Computed values

crystal  symmetry  system  method  result
TaRuO4  No. 65  -  SCAN  density of states within about 0.2 eV of the Fermi energy 0.309 states/eV per atom; spin polarization ratio near the Fermi energy -72.84 %; largest local spin magnetic moment μ_spin 0.858 μ_B
hexagonal MoP  -  (10-10) plane strained biaxially by +1%  DFT-r2SCAN  density of states within about 0.2 eV of the Fermi energy 0.372 states/eV per atom; average Fermi velocity 6.391 10⁵ m/s; strain-induced change in total energy 4.099 meV/atom; average in-plane normal stress (+ tensile, − compressive) 4.677 GPa
MnCrSb2  No. 58  fixed CrMnAs2 cell  DFT (LDA)  density of states within about 0.2 eV of the Fermi energy 0.942 states/eV per atom; spin polarization ratio near the Fermi energy -28.40 %; largest local spin magnetic moment μ_spin 1.746 μ_B
Zn2CoMo  No. 123  strained +6.75% in shear between [001] and [110]  DFT-PBE  density of states within about 0.2 eV of the Fermi energy 1.098 states/eV per atom; average Fermi velocity 2.577 10⁵ m/s; spin polarization ratio near the Fermi energy -56.59 %; largest local spin magnetic moment μ_spin 1.581 μ_B; strain-induced change in total energy 18.25 meV/atom; shear stress σ_s 6.386 GPa